Computed values

At the PBEsol level, PbBi$_{2}$HfO$_{6}$ (Pmm2) shows a volume of 17.0 Å³ per atom.